DFT results

formula, space group, system, method, remark, result
amorphous 3:1:1 indium-gallium-zinc oxide, -, "O atom (neighbours In at 2.01 Å (which has 4 O), In at 2.14 Å (5 O), In at 2.24 Å (6 O); 2.52 Å from the defect) at an O vacancy (charge 0; the missing O was bonded to 2 In and 1 Ga; nearest metals In at 1.6 Å, Ga at 1.7 Å, In at 2.2 Å, In at 3.1 Å and Zn at 3.5 Å), 1 eV line broadening, absolute energy scale set by the measured peak of ZnO", r2SCAN with half a core hole, not checked against measurements; a learned potential made the glass, "σ_peak (O K-edge absorption, 1st of 4 peaks) 1.24 Mb; O K-edge absorption cross section at the 2nd of 4 peaks 0.77 Mb; σ_abs at the 3rd of 4 O K-edge peaks 0.58 Mb; oxygen K-edge X-ray absorption cross section at peak 4 of 4 0.55 Mb"
amorphous HfO2 surface model (OH coverage = 6.7 nm⁻²), -, "band of the antisymmetric Hf-O stretch of OH bonded to two Hf (the higher in wavenumber of 2 such; one mode per cell) at the reacting site after the step O-HfCl3* + H2O → O-HfCl2(OH)* + HCl (earlier: HfCl4 binds at O-H and loses Cl as HCl), simulation cell of 1.2 nm²", r2SCAN+rVV10, "one small patch, and a learned potential made the glass; the product may have lower forms; less sure, as it couples to atoms that were held", portion of the band attributable to the stated motion 78 %
the reaction CH3OH* → CH3O* + H* on Ru(0001) precovered with 5.9 CH3 per nm², -, 1.02 nm² cell, r2SCAN+rVV10//rev-vdW-DF2, the same calculation in rev-vdW-DF2 missed its lab check on clean surfaces' barriers, "E_TS − E_IS, with the adsorbed reactant as initial state 0.63 eV; E_TS − E(separately adsorbed products) 1.15 eV; change in apparent activation energy relative to the clean surface, both measured from the gas phase 0.17 eV"
"InGaZnO4 (amorphous, low density, 5.24 g/cm³)", -, "In atom (with a share of the trapped electrons; neighbours O at 2.10, 2.25, 2.26 and 2.30 Å; nearest metal In at 2.74 Å; 1.98 Å from the defect) at an O vacancy with one H 3.9 Å away (charge -1; as H on metal; the missing O was bonded to 2 In and 1 Ga; the metals nearest to the vacant site are In at 1.6 Å, In at 2.0 Å, In at 2.9 Å, In at 3.5 Å and Ga at 3.5 Å)", HSE06 ΔSCF on r2SCAN geometries, "not checked against measurements; a learned potential made the glass; metals trap two of the electrons, and in HSE06 such forms are almost never as stable as charge +1; without the cell's charged background, about 0.2 eV higher per unit of positive charge", XPS chemical shift ΔE_b of the In 3d level relative to its mean in the defect-free film -0.15 eV
substitutional F on one Al site 5.7 Å below the Al-terminated NiAl(100) surface, -, F shifts off the site during geometry optimization, r2SCAN+rVV10 on rescaled rev-vdW-DF2 geometries, the same calculation in rev-vdW-DF2 missed its lab check on pure metals; the clean slab may be magnetic, formation energy of substitutional F on the Al site relative to HF(g) − 1/2 H2(g) and Al(s) 3.90 eV
"indium gallium oxide (amorphous, 2 In per 1 Ga)", -, "O atom (bonded to 1 In and 2 Ga; 3.97 Å from the defect) at interstitial H (charge -1; as a hydroxyl; nearest metals In at 2.4 Å, In at 2.5 Å, In at 2.5 Å, In at 2.6 Å and Ga at 3.0 Å)", HSE06 on r2SCAN geometries, "such values missed their lab check; a learned potential made the glass; metals trap two of the electrons, and in HSE06 such forms are almost never as stable as charge +1; includes a lasting rearrangement of the glass", nuclear quadrupole coupling constant C_Q of ¹⁷O 4.11 MHz
a 4-atom Fe cluster on Ag(111), -, unreacted with the surface, RPBE, the same calculation in r2SCAN+rVV10 missed its lab check, E(heaped or upright) − E(flat-lying) -0.04 eV
a-SiO2 with a surface fluorine concentration of 4.1 at./nm², -, "etch step (*O)3SiF + ClF3(g) → (*O)2SiF2 + *OClF2 (ClF3 breaking the Si-O back bond), attack on the 1.64 Å bond of the Si with pre-reaction bonds to F (1.56 Å) and O (1.61, 1.62, 1.64 Å), in a cell of 1.45 nm²", transition-state theory on r2SCAN+rVV10, "this method missed its lab check on barriers; a lower path may exist; one patch of a glass that a learned potential made; one site of one small amorphous model; the surface is metastable, as it has a lower form", log₁₀ of the barrier-crossing rate (s⁻¹ per free site) from the gas phase at 25 °C and 1 Torr -5.2; log₁₀ of the barrier-crossing rate (s⁻¹ per free site) from the gas phase at 250 °C and 1 Torr -2.8; log₁₀ of the barrier-crossing rate (s⁻¹ per free site) from the gas phase at 600 °C and 1 Torr -1.3; base-10 logarithm of the first-order rate constant in s⁻¹ for reaction of the adsorbed reactant at 25 °C -2.3; base-10 logarithm of the first-order rate constant in s⁻¹ for reaction of the adsorbed reactant at 250 °C 3.6; base-10 logarithm of the first-order rate constant in s⁻¹ for reaction of the adsorbed reactant at 600 °C 6.8
gas-phase formation of Rh(NH2)2F4 and HF from Rh(NH2)F5 and NH3 by protonolysis, -, -, ωB97X-D3(BJ), -, length of the reacting H–N bond in the second reactant 1.01 Å; Mayer bond order of the second reactant's reacting hydrogen–nitrogen bond 1.00
a-Y2O3, -, "one H2 molecule, at one cell's bottleneck, in a ring of 5 Y and 5 O atoms, centred 1.3 Å from the nearest atom of the undisturbed glass, closest contact H to O 1.81 Å", transition-state theory on r2SCAN+rVV10, "not checked against measurements; a learned potential made the glass; bonds of the glass change; for the intact gas, which may also react with the glass; uncertain by an order of magnitude or more; a real film may be far more permeable", base-10 logarithm of the gas permeability of that cell in mol/(m·s·Pa) at 25 °C in the dilute limit -42.0; base-10 logarithm of the gas permeability of that cell in mol/(m·s·Pa) at 200 °C in the dilute limit -31.5; base-10 logarithm of the gas permeability of that cell in mol/(m·s·Pa) at 400 °C in the dilute limit -26.3
A-lanthanum(III) oxide, -, "(Y_La + Al_La) complex, charge -1, spin 1/2, about Cs symmetry, nucleus: Al with 4 O at 1.78 to 1.82 Å, 1 Y at 3.19 Å and 2 La at 3.24 Å, part of the defect, 3.19 Å from the atom with the most spin", HSE06 hybrid DFT, -, ²⁷Al C_Q 8.87 MHz; asymmetry parameter η 0.10; Voronoi spin population of the atom 0.004 electrons; N_s↑ − N_s↓ in the atom's PAW sphere 0.002 electrons; p-orbital spin population in the atom's PAW sphere 0.001 electrons; N_d↑ − N_d↓ in the atom's PAW sphere 0.001 electrons
N-Al2Ga dangling bond near the polar Al0.25Ga0.75N/SiO2 interfaces, -, "0.8 Å into the Al0.25Ga0.75N from interface 2, the N face, (000-1), of Al0.25Ga0.75N against SiO2, total charge 0, reaction: N-H → bare N + H on a nearby anion", RPBE, one path at one site in one model; no saddle lies above both ends; not checked against measurements, E_a (forward) 1.03 eV
diffusion of the interstitial N along the Σ5 (310)[001] symmetric tilt grain boundary in fluorite NiSi2, -, -, RPBE, not checked against measurements, defect formation energy at the boundary minus that of the same defect in bulk NiSi2 -1.78 eV
gas-phase ligand exchange Ru(EtCp)(dmpd) + AlCl3 → Ru(dmpd)Cl + Al(EtCp)Cl2, -, "dmpd: 2,4-dimethylpentadienyl", PW6B95-D3(BJ)//ωB97X-D3(BJ), not checked against measurements, ΔH_r(T = 298 K) 183.0 kJ/mol
"indium gallium oxide (amorphous, 1 In per 5 Ga)", -, "O atom (neighbours Ga at 1.88 Å (which has 4 O), Ga at 1.88 Å (4 O), Ga at 1.94 Å (4 O); 2.22 Å from the defect) at an O vacancy (charge +2; the missing O was bonded to 2 In and 2 Ga; nearest metals Ga at 1.7 Å, Ga at 2.2 Å, In at 2.5 Å, In at 2.9 Å and Ga at 3.1 Å), 1 eV line broadening, absolute energy scale set by the measured peak of ZnO", LAK with a full core hole on r2SCAN geometries, not checked against measurements; a learned potential made the glass; includes a lasting rearrangement of the glass, "σ_peak (O K-edge absorption, 1st of 3 peaks) 1.60 Mb; O K-edge absorption cross section at the 2nd of 3 peaks 0.74 Mb; σ_abs at the 3rd of 3 O K-edge peaks 0.39 Mb"
germanium (100)-(2×1) with a single chlorine on each dimer atom, -, "etch step (*Ge)2(*GeCl)GeCl + Br(g) → (*Ge)2GeBrCl + *GeCl• (Br• breaking the Ge-Ge dimer bond), cell area 1.28 nm²", r2SCAN+rVV10, not checked against measurements; without the halogen atom's spin-orbit coupling, E_ads before reaction (negative = bound) -0.34 eV; reaction energy with the separated reactants as the zero of energy -1.33 eV
vacancy of Sn beside an adatom of H in free-standing monolayer 1T-SnS2, -, -, HSE06 hybrid DFT, -, preferred charge state when the Fermi level lies at the middle of the band gap 1 e; largest stable q (signed) 1 e; lowest stable charge state -1 e
borosilicate glass with four B to 15 Si (modelled as Si30B8O72), -, "reaction Si-O + H2 → Si-H + H-O of one molecule with one Si-O bond, at one 1.62 Å bond picked for a low transition state, with the attacked Si bonded to 4 O, and the leaving O to 1 B and 1 Si at an angle of 136° to the bond", r2SCAN+rVV10, this method missed its lab check on reaction energies; the glass is a bond-switching model, Gibbs free energy of reaction at 25 °C with each gas at 1 bar 1.42 eV; Gibbs free energy of reaction at 400 °C with each gas at 1 bar 1.89 eV; Gibbs free energy of reaction at 900 °C with each gas at 1 bar 2.52 eV
TS1 for aqueous H2O2 oxidation of the In-P bond in the InP cluster In(OH)2(H2O)-PH2, -, "no further explicit waters, etchant at 1 mol/L, multistep oxidation; at this point: 2 H transfers", B3LYP-D4/C-PCM, -, length of the In–P bond to the leaving group 2.532 Å; imaginary frequency magnitude 578 1/cm
"reaction of gaseous HfCl4 with 3 SiH3N(CH3)2(g) to give solid HfSi, 3 HN(CH3)2(g), 2 SiCl2(g) and 3 H2(g)", -, -, rev-vdW-DF2, "this method missed its lab check, putting depositions too far uphill", "electronic energy change of the reaction, ΔE 4.14 eV; reaction free energy at 200 °C with each gas at 1 bar 1.77 eV; reaction free energy at 300 °C with each gas at 1 bar 1.27 eV; reaction free energy at 400 °C with each gas at 1 bar 0.78 eV"
"NH2/monoclinic WO3(001) adsorption system, bare surface", -, "adsorbed without dissociation, 0.92/nm²", ωB97M-V//r2SCAN+rVV10, not checked against measurements, adsorption energy E_ads (negative = exothermic) -1.26 eV
"H-terminated diamond(100)-(2×1), one H per dimer atom", -, "etch step (*C)2(*CH)CH + HF(g) + HF(g) → (*C)2(*CH)CF + HF(g) + H2(g) (HF replacing H, with a second HF as the proton's relay), in-plane cell area of 1.01 nm²", r2SCAN+rVV10, this method missed its lab check on barriers; the saddle may be that of another motion, E_act (adsorbed reactants → TS) 3.19 eV; ΔE‡ measured from the separated reactants 2.63 eV; energy barrier for the back reaction from the adsorbed product complex 2.43 eV
zinc-blende SiGe, "F-43m, cubic", "Pt_Si, an ordered alloy, charge +1, spin 1/2, about C3v symmetry, nucleus: Ge with 4 Si at 2.40 Å, 6.01 Å from the atom with the most spin, mean of 3 alike", HSE06 hybrid DFT, sensitive to the k-mesh; the isotropic part lacks core polarization, isotropic hyperfine coupling A_iso of the ⁷³Ge nucleus -7.03 MHz; anisotropic ⁷³Ge hyperfine coupling constant b (A∥ = a + 2b) -1.77 MHz
aqueous-phase deprotonation reaction [Bi(C2HO4)(H2O)6]²⁺ → [Bi(C2O4)(H2O)6]⁺ + H⁺, -, "ligand, in any protonation state: oxalate", r2SCAN-D4/SMD//B3LYP-D4 with no outer waters and a literature proton hydration energy, the same calculation in ωB97M-V/SMD missed its lab check; the method's mean absolute error on like measurements is 4.0 log units, pKa (25 °C) -4.3
ZrSiO4, I41/amd, "F on O's site next to interstitial H, charge -1, spin 1/2, about C1 symmetry, nucleus: O with 1 Si at 1.61 Å and 2 Zr at 2.20 to 2.23 Å, 2.23 Å from the atom with the most spin", r2SCAN on HSE06 geometries, -, Voronoi spin population of the atom 0.030 electrons
zinc-blende aluminium arsenide, "F-43m, cubic", "(H_i + C_As) complex, charge -2, C2v symmetry, local vibrational mode: the highest of 14, an asymmetric Al-H-Al stretch", HSE06 at r2SCAN's lattice, -, "harmonic mode frequency ω (64-site supercell, Brillouin zone sampled at one point) 1239 1/cm"
sellaite (magnesium difluoride), -, Br_F, DD-RSH-CAM, the carriers may be the host's own; a charge may not be stable; the host's gap may be too wide, transition level ε(2+/4+) measured from the VBM 3.73 eV; transition level ε(2+/4+) measured down from the CBM 10.48 eV
"gallium zinc oxide (amorphous, 1 Ga per 2 Zn)", -, O atom (of those within 4 Å) whose 1s level changes most at an O vacancy (charge +2), LAK ΔSCF on r2SCAN geometries, "not checked against measurements; a learned potential made the glass; without the cell's charged background, about 0.2 eV higher per unit of positive charge; most sites include a lasting rearrangement of the glass", "ΔE_B(O 1s) relative to the O average in the defect-free film (mean of 31 sites) 0.34 eV; O 1s core-level shift (CLS) from the mean O 1s BE of the defect-free film, minimum across 31 sites -0.95 eV; highest O 1s core-level shift among 31 sites, relative to the mean O 1s binding energy of the defect-free film 1.28 eV; site-averaged oxygen 1s core-electron binding energy shift (ΔCEBE) for the 5 sites bonded to 2 gallium and 1 zinc atoms, relative to the oxygen mean in the defect-free film 0.61 eV; site-averaged oxygen 1s core-electron binding energy shift (ΔCEBE) for the 4 sites bonded to 2 gallium and 2 zinc atoms, relative to the oxygen mean in the defect-free film 0.66 eV; site-averaged oxygen 1s core-electron binding energy shift (ΔCEBE) for the 6 sites bonded to 1 gallium and 2 zinc atoms, relative to the oxygen mean in the defect-free film 0.15 eV"
niobium trialuminide, "I4/mmm, tetragonal", "D022 structure, uniaxial tension along [100] at a constant hydrostatic pressure of 8 GPa, all other stress components relaxed, stress and strain measured from the hydrostatic state", r2SCAN meta-GGA, past the first instability in r2SCAN, minimum eigenvalue of the acoustic tensor at 15% tensile strain 13.4 GPa
"indium gallium oxide (amorphous, 1 In per 2 Ga)", -, "O atom (bonded to 1 In and 2 Ga; 2.23 Å from the defect) at an O vacancy with one H 2.7 Å away (charge -1; as H on metal; the missing O was bonded to 1 In and 2 Ga; the metals nearest to the vacant site are Ga at 0.8 Å, In at 2.3 Å, Ga at 2.8 Å, Ga at 3.2 Å and Ga at 3.5 Å)", HSE06 on r2SCAN geometries, "such values missed their lab check; a learned potential made the glass; metals trap two of the electrons, and in HSE06 such forms are almost never as stable as charge +1", nuclear quadrupole coupling constant C_Q of ¹⁷O 5.75 MHz
rutile GeO2, P42/mnm, "Si on Ge's site next to a vacancy of O, charge +1, spin 1/2, about C2v symmetry, nucleus: O with 1 Si at 1.76 Å and 2 Ge at 1.91 to 1.98 Å, 3.37 Å from the atom with the most spin, mean of 4 alike", r2SCAN on HSE06 geometries, this charge is never the stable one, quadrupolar coupling constant χ of oxygen-17 6.39 MHz; Voronoi spin population of the atom 0.013 electrons
V_Ga near the Al2SiO5/GaN(0001) interface, -, "6.1 Å into the GaN from interface 1 (Ga-face (0001) GaN against Al2SiO5), site bonded to 4 N", HSE06 hybrid DFT, one site in one model, "net spin moment, q = -2 1 μB; minimum N–N distance across the vacancy (q = -2) 3.44 Å; largest Hirshfeld-projected spin on any one atom, an N atom, charge state -2 0.75 μB"